| Formula | Case | Functional | Effective coordination number around Be | Mean Be bond length [Å] | Effective coordination number around Zn | Mean Zn bond length [Å] | Effective coordination number around O | Mean O bond length [Å] |
|---|---|---|---|---|---|---|---|---|
| Zn-substituted BeO in the layered hexagonal phase, kept flat, with Zn at 50% cation-site occupancy | cell and ions relaxed to zero stress, single Be₂₄Zn₂₄O₄₈ SQS cell | r2SCAN+rVV10 | 3.0 | 1.597 | 3.7 | 1.943 | 2.4 | 1.668 |